With HISS, we obtain for Pb3SnSTe3 (Pmm2) a theoretical band gap Eg of 0.33 eV. Calculations on HgCdSr4As4 (Cm) ((001) in-plane biaxial strain of -0.5%) with optB88-vdW yield a theoretical band gap Eg of 0.22 eV.